DFT results

When trigonal SnNi2S3 (space group P-3m1) is calculated with LDA (remark: doubtful), the net magnetic moment μ is 0.0 μB per atom.
When Mg substituting for Pd in TaPd2 (space group Immm) (1 in 18) is calculated with r²SCAN, the unit-cell edge length a is 2.851 angstrom, the lattice constant b is 3.893 angstrom, the unit-cell parameter c is 8.449 angstrom, the average of the 12 shortest interatomic distances from the doping site is 2.823 angstrom and the relative change in mean atomic volume is 0.606 %.